crystal & symmetry & case & functional & remark & result \\
\hline
In$_2$Te & Cmcm & -2% biaxial strain in the (100) plane & r²SCAN & without LO-TO splitting & highest zone-center phonon 114 cm-1 \\
Al$_2$Se$_4$Te & I4/m & +2% biaxial strain in the (001) plane, other dimensions held & DD-r2SCANH & - & calculated band gap 2.4 eV \\
InNi$_3$Sn$_2$ & P6/mmm & -3% biaxial strain in the (0001) plane & SG4 & without LO-TO splitting & highest zone-center phonon 292 cm-1 \\
CuIn4AlTe8 & P-42m & - & r²SCAN & - & lowest optical phonon at the zone centre (negative if imaginary) 36.38 cm⁻¹; mean lattice thermal conductivity at 300 K 2.837 W/(m K); lattice thermal conductivity across the c axis at 300 K 2.835 W/(m K); mean lattice thermal conductivity at 300 K with a single isotope of each element 2.862 W/(m K) \\